Computed values

Calculations on BH₃ on amorphous Al₂O₃ with 7.2 OH/nm² (coverage 0.90 × 10¹⁴ cm⁻², molecular state) with r2SCAN+rVV10 (remark: not checked against measurements; one small patch, and a learned potential made the glass; the surface is metastable, as it has a lower form; a bond of the surface opens) yield an E_ads (vs. ½ B₂H₆) of -0.64 eV.
With BEEF-vdW on rescaled rev-vdW-DF2 geometries, we obtain for O adsorbed on Cu(100) (most favorable site, 1.7 O atoms nm⁻²) (remark: the same calculation in rev-vdW-DF2 missed its lab check on pure metals) an adsorption energy of O relative to H₂O(g) − H₂(g) (negative = exothermic) of 0.46 eV.
Calculations on AlMe2Cl adsorbed on Si(100)-(2×1), with one F on each dimer atom (coverage 0.85 per nm², intact) with rev-vdW-DF2//r2SCAN+rVV10 (remark: not checked against measurements; at best metastable, as a reacted form is lower in r2SCAN+rVV10) yield an adsorption energy relative to ½ [AlMe2Cl]2 of -0.13 eV.
With ωB97M-V//r2SCAN+rVV10, we obtain for the reaction GaCH3(g) → GaCH3* (adsorption of a growth species) on clean AlN(000-1)-2×2 with Al adatoms (1.00 nm² cell) (remark: not checked against measurements) an E_ads (negative for exothermic adsorption) of -2.39 eV.
With ωB97M-V//r2SCAN+rVV10, we obtain for BH₃ adsorbed on the α-quartz SiO₂ (0001) surface (9.7 geminal silanols nm⁻²) (coverage 0.70 × 10¹⁴ cm⁻², molecular state) (remark: the same calculation in r2SCAN+rVV10 missed its lab check) an E_ads (vs. ½ B₂H₆) of 0.15 eV.
Calculations on a single CO molecule on suspended graphene with one H-terminated nanopore (ten atoms of two adjacent rings missing, one H on each of 8 rim atoms) with HSE06-D3(BJ) on r2SCAN+rVV10 geometries (remark: r2SCAN+rVV10 missed its lab check on the few such cases measured) yield an energy of physisorption (negative if energetically favourable) of -0.151 eV.
Calculations on AlMe3 adsorbed on GaN(0001), with H on three in four of the top Ga atoms (coverage 0.95 × 10¹⁴ cm⁻², molecular state) with ωB97M-V//r2SCAN+rVV10 (remark: not checked against measurements; the slab has an unscreened polarization field; a bond of the surface opens) yield an adsorption energy relative to half a TMA dimer in the gas phase of -1.19 eV.
Calculations on AlMe3 adsorbed on β-Si3N4(0001) with 6.0 OH and 6.0 NH per nm² (coverage 0.67 × 10¹⁴ cm⁻², molecular state) with RPBE-D3//r2SCAN+rVV10 (remark: not checked against measurements; the surface is metastable, as it has a lower form) yield an adsorption energy relative to half a TMA dimer in the gas phase of -0.53 eV.
Calculations on AlMe2Cl adsorbed on amorphous HfO2 with 6.7 OH per nm² (coverage 0.84 per nm², intact) with HSE06-D3//r2SCAN+rVV10 (remark: not checked against measurements; one small patch, and a learned potential made the glass) yield an adsorption energy relative to ½ [AlMe2Cl]2 of -1.58 eV.
With HSE06-D3//r2SCAN+rVV10, we obtain for AlMe2Cl adsorbed on bare Ge(100), with buckled dimers (p(2×2)) (coverage 0.78 × 10¹⁴ cm⁻², molecular state) (remark: the same calculation in r2SCAN+rVV10 missed its lab check; at best metastable, as a reacted form is lower in r2SCAN+rVV10) an adsorption energy relative to ½ [AlMe2Cl]2 of -0.94 eV.
Calculations on BH₃ adsorbed on the clean Ru(0001) surface (coverage 0.99 × 10¹⁴ cm⁻², molecular state) with r2SCAN+rVV10 (remark: this method missed its lab check) yield an E_ads (vs. ½ B₂H₆) of -2.21 eV.
With ωB97M-V//r2SCAN+rVV10, we obtain for the reaction P2(g) → P2* (adsorption of a growth species) on clean Si(001)-2×1 terminated by a monolayer of As (lateral cell area of 2.36 nm²) (remark: not checked against measurements) an E_ads (negative for exothermic adsorption) of -0.29 eV.
Calculations on AlMe3 adsorbed on hydroxylated MgO(111), with 13.1 bridging OH per nm² (coverage 1.09 per nm², intact) with RPBE-D3//r2SCAN+rVV10 (remark: not checked against measurements) yield an adsorption energy relative to half a TMA dimer in the gas phase of -1.29 eV.
Calculations on AlMe3 adsorbed on bare InP(110) (coverage 0.68 per nm², intact) with rev-vdW-DF2//r2SCAN+rVV10 (remark: the same calculation in r2SCAN+rVV10 missed its lab check) yield an adsorption energy relative to half a TMA dimer in the gas phase of -0.75 eV.
With r2SCAN+rVV10, we obtain for BH₃ adsorbed on the clean Rh(111) surface (coverage 1.01 × 10¹⁴ cm⁻², molecular state) (remark: this method missed its lab check) an E_ads (vs. ½ B₂H₆) of -1.90 eV.
With rev-vdW-DF2, we obtain for C adsorbed on Nb(110) (most favorable site, 1.6 C atoms nm⁻²) (remark: this method missed its lab check on pure metals) a chemisorption energy of C for μ_C = E(CH₄) − 2 E(H₂) (gas-phase references, negative if exothermic) of 0.32 eV.